Simulation summary

| formula | space group | system | functional | remark | result |
|---|---|---|---|---|---|
| C<sub>12</sub>H<sub>16</sub>Cl<sub>4</sub>N<sub>2</sub>O<sub>6</sub>Pt | P-1 | at 2 GPa | HISS | doubtful | hole mass (harmonic mean over directions) 3.155 m_e |
| Cl1 H1 Na2 | P4/mmm | - | PET-OMAD-S (machine-learned potential) | - | shear modulus (Hill average) 15.54 GPa; Young's modulus (Hill average) 38.36 GPa; elastic constant C11 45.43 GPa; elastic constant C12 17.60 GPa; elastic constant C13 9.71 GPa; elastic constant C33 51.19 GPa |
| chalcopyrite CuGaTe<sub>2</sub> | - | +3% uniaxial strain along [100], other dimensions held | HSE06 | - | mean electron mass 0.09 electron masses |
| SrAl2P2 | P63/mmc | - | LAK | - | energy of formation -0.83 eV per atom |
| S8 Ta1 W1 Zr2 | P3m1 | - | GFN1-xTB (tight binding) | doubtful: it relaxed to a cell whose proportions differ from the given one's by over 8% | density of states within about 0.4 eV of the Fermi level 0.412 states/eV per atom |
| Hf1 O10 V2 W1 | P4 | at 10 GPa | PBEsol | - | onset of strong absorption (10 per μm) 3.065 eV; refractive index at 589 nm 2.951; extinction coefficient at 589 nm 0.211; refractive index at 193 nm 1.995 |
| Se2 Zr3 | I4/mmm | - | HSE06+D3(BJ) | - | density of states within about 0.2 eV of the Fermi level 0.286 states/eV per atom; shear modulus (Hill average) 69.09 GPa; Young's modulus (Hill average) 170.2 GPa; elastic constant C11 210.9 GPa; elastic constant C12 126.1 GPa; elastic constant C13 63.10 GPa |
| Si1 Te2 | Pa-3 | -1.6% uniaxial strain along [111] | PET-OMAD-S (machine-learned potential) | - | energy relative to the unstrained cell 0.548 meV/atom; uniaxial stress, positive in tension -0.405 GPa |